DFT results

CoFe3B2 (space group Fmm2), under biaxial strain of -0.8% in the (010) plane
functional: LDA
density of states within about 0.2 eV of the Fermi level: 0.800 states/eV per atom
spin polarisation near the Fermi level: -1.48 %
largest spin moment on one atom: 1.607 μB
energy relative to the unstrained cell: 1.870 meV/atom
mean in-plane stress, positive in tension: -4.474 GPa

Fe9CoPtPd (space group Pm)
functional: PET-OMat-S (machine-learned potential)
formation energy: 0.0 eV/atom

Cd6Mg2S3Se5 (space group Cm)
functional: WC
remark: doubtful: it includes the strain energy of another functional's geometry
formation energy: -0.8 eV/atom

MnVZrSc (space group Pmmm)
functional: PBE
remark: not the ground state
volume: 18 Å³/atom

ordered Sn0.25Si0.75O2 (space group C2)
functional: rigid-ion Morse (force field)
volume: 15 Å³/atom

ZrO2 (space group Ccce), on the lattice of TiO2
functional: r2SCAN
remark: doubtful
hole mass (harmonic mean over directions): 1.084 m_e

GeSi2O6 (space group C2), +1.6% (100) biaxial strain, out-of-plane dimension fixed
functional: PBE
mean electron effective mass: 0.68 m_e

CoPtAl (space group P3m1)
functional: PET-OMat-S (machine-learned potential)
shear modulus (Hill average): 69.92 GPa
Young's modulus (Hill average): 183.6 GPa
elastic constant C11: 254.8 GPa
elastic constant C12: 118.2 GPa
elastic constant C13: 97.78 GPa
elastic constant C33: 338.6 GPa

Cd6S2Se3Te (space group P3m1)
functional: PBEsol
formation energy: -0.5 eV/atom

HfZrWSe6 (space group P3m1)
functional: rev-vdW-DF2
density of states within about 0.2 eV of the Fermi level: 0.265 states/eV per atom

ZrCd2 (space group I4/mmm), -1.5% biaxial strain in the (001) plane
functional: PBE
remark: doubtful
energy relative to the unstrained cell: 2.819 meV/atom

In3GaAs2Bi2 (space group P-4m2)
functional: PBEsol+D3
lowest optical phonon at the zone centre (negative if imaginary): 22.60 cm⁻¹

AlTi2Hf2N3 (space group P63/mmc), under biaxial strain of +2% in the (0001) plane
functional: r2SCAN
lattice constant a: 3.163 Å
lattice constant c: 23.66 Å
density: 8.453 g/cm³
mean distance to the nearest neighbour: 2.268 Å
shortest distance from Hf to its first shell of neighbours: 2.208 Å
longest distance from Hf to its first shell of neighbours: 2.276 Å

ordered Sn0.25Ge0.75Te (space group Cm), -1.5% (001) biaxial strain, out-of-plane dimension fixed
functional: r2SCAN
hole mass (harmonic mean over directions): 0.145 m_e

InGa4P3As2 (space group R3m), +1% uniaxial strain along [0001]
functional: GFN1-xTB (tight binding)
volume: 24 Å³/atom

wurtzite BeTe (space group P63mc), under biaxial strain of +1.5% in the (0001) plane
functional: HSEsol
computed smallest direct gap: 3.252 eV
observed: unstrained BeTe (F-43m): smallest direct gap 4.1 eV (298 K)

TaHfSi2O8 (space group C2/m)
functional: PBE+D3(BJ)
volume: 12 Å³/atom

Al5Ni2 (space group I4/mmm), uniaxial [110] strain of +2.4%
functional: EAM (force field)
energy relative to the unstrained cell: 2.333 meV/atom
uniaxial stress, positive in tension: 2.348 GPa

AlGaNAs (space group P3m1), under biaxial strain of +2% in the (0001) plane
functional: PBEsol
remark: without LO-TO splitting
highest zone-center phonon frequency: 659 cm-1

Bi2V4O9 (space group Pbam)
functional: PBE+U
lattice constant a: 8.200 Å
lattice constant b: 8.578 Å
lattice constant c: 6.198 Å

InTeI, 2D form, +1.5% uniaxial strain along the shortest lattice vector
functional: SevenNet-l3i5+D3(BJ) (machine-learned potential)
energy relative to the unstrained cell: 0.414 meV/atom
uniaxial stress, positive in tension: 0.172 N/m

PdPtSi (space group F-43m)
functional: PBE
remark: without LO-TO splitting
highest zone-center phonon frequency: 313 cm-1

GaAl2InAs3Sb (space group Cm), Cm-type order, 46% pairs of dissimilar atoms
functional: r2SCAN
lattice constant a: 13.84 Å
lattice constant b: 4.171 Å
lattice constant c: 7.238 Å
density: 4.720 g/cm³
mean distance to the nearest neighbour: 2.500 Å

β-NaS, uniaxial [0001] strain of -0.5%
functional: r2SCAN
computed smallest direct gap: 1.572 eV